First-principles data

With DFT (r2SCAN), we obtain for the (0001) facet of trigonal In2Pd2Sc [#164] (10.9 Å thin film) a work function of 4.07 eV.
With DFT (LDA), we obtain for the (1 0 0) facet of tetragonal Fe2La3N3P2 [#139] (7.5 Å thin film) a work function of 3.06 eV.
Calculations on a (110) surface slab of CaIrY (t ≈ 7 Å, outermost Ca atoms replaced with Mg) with vdW-DF2 yield a work function of 3.10 eV.
Calculations on the (100) surface of BaCuSe2 [P4/nmm] (9.1 Å film) with rev-vdW-DF2 yield a work function of 4.78 eV.
With hybrid DFT (HSE06), we obtain for the (110) surface of RuIr8 [I4/mmm] (5.7 Å film) a work function of 5.38 eV.
Calculations on the (11-20) facet of trigonal NTiV [#156] (8.7 Å thin film) with EV93 yield a work function of 2.91 eV.
With DFT-PBEsol, we obtain for the (1 1 1) facet of cubic Ir3U [#221] (4.6 Å thin film) a work function of 4.10 eV.
With hybrid DFT (HSE06), we obtain for the (1 0 0) facet of tetragonal Ag2BaGaGe [#129] (4.5 Å thin film) a work function of 3.00 eV.